Simulation summary

compound, symmetry, system, functional, remark, result
NiSi2, Fm-3m, "dissolved Au, rich limits set by the pure elements or spontaneous vacancies, ignoring other compounds", PBEsol on r2SCAN geometries, not checked against measurements, "activation energy for interstitial diffusion at equilibrium under Ni-rich conditions, referenced to the most stable site 5.55 eV; activation energy for interstitial diffusion at equilibrium under Si-rich conditions, referenced to the most stable site 4.87 eV"
VN, P-6m2, "Ge in solid solution, rich limits from the elemental reference phases or the onset of spontaneous vacancy formation, neglecting secondary compound phases", optB86b-vdW on r2SCAN geometries, not checked against measurements, "activation energy for interstitial diffusion at equilibrium under V-rich conditions, referenced to the most stable site 8.21 eV; activation energy for interstitial diffusion at equilibrium under N-rich conditions, referenced to the most stable site 10.32 eV"
IrSi, Pnma, "Mn in solid solution, rich limits from the elemental reference phases or the onset of spontaneous vacancy formation, neglecting secondary compound phases", optB86b-vdW on r2SCAN geometries, not checked against measurements, "activation energy for interstitial diffusion at equilibrium under Ir-rich conditions, referenced to the most stable site 2.66 eV; activation energy for interstitial diffusion at equilibrium under Si-rich conditions, referenced to the most stable site 3.95 eV"